Computed values

PtSeTe (C2/m, no. 12)
functional: r²SCAN
density of states within about 0.4 eV of the Fermi level: 0.310 states/eV per atom

Ti4NbC4 (I4/m, no. 87), Si-on-C substitution, 1/16 substitution
functional: GGA-PBEsol
density of states within about 0.4 eV of the Fermi level: 0.391 states/eV per atom

HfNbV2C4 (R3m, no. 160), Mn-on-vanadium substitution (site 1 of 4), Mn doping level: 25%
functional: GGA-PBEsol
density of states within about 0.4 eV of the Fermi level: 0.390 states/eV per atom
spin polarisation near the Fermi level: -5.79 %
largest spin moment on one atom: 1.901 μB

Ni2As (Fm-3m, no. 225), Ag-on-Ni substitution, 1/16 substitution
functional: HSE
density of states within about 0.4 eV of the Fermi level: 0.569 states/eV per atom

Fe6Co2PtNi (P4mm), Mn substituting for Fe (next to 4 Fe and 4 Ni), 16.7% Mn
functional: DFT-LDA
density of states within about 0.4 eV of the Fermi level: 1.240 states/eV per atom
spin polarisation near the Fermi level: -21.50 %
net spin moment of the cell: 17.04 μB
largest spin moment on one atom: 2.591 μB

Zr5AgSn3 (P63/mcm, no. 193), neutral Zr vacancy (14-fold site), 36 atoms/cell
functional: r²SCAN
density of states within about 0.4 eV of the Fermi level: 0.710 states/eV per atom

TiPd5Si (P4/mmm, no. 123), neutral Ti-on-Pd antisite (12-fold site), 28 atoms/cell
functional: HSE
density of states within about 0.4 eV of the Fermi level: 0.318 states/eV per atom

Ti4NiCu (P4/mmm)
functional: vdW-DF-cx
density of states within about 0.4 eV of the Fermi level: 0.795 states/eV per atom

Ta3W4 (I4/mmm, no. 139), neutral Ta vacancy (8-fold site), 35 atoms/cell
functional: HISS
density of states within about 0.4 eV of the Fermi level: 0.565 states/eV per atom

Fe7Co (P-6m2), Mn substituting for Fe (site 2 of 4), 14.3% Mn
functional: HISS
remark: doubtful: the cells may be in different spin or electronic states, so their differences needn't come from the stated change
density of states within about 0.4 eV of the Fermi level: 0.544 states/eV per atom

Y2Ir3NiAl4 (P-4m2, no. 115), neutral native Ni interstitial, 30 atoms/cell
functional: r²SCAN
density of states within about 0.4 eV of the Fermi level: 0.500 states/eV per atom

Ba2Mg3Al (R-3m), Sn substituting for Al, 1 in 4
functional: HSE
density of states within about 0.4 eV of the Fermi level: 0.635 states/eV per atom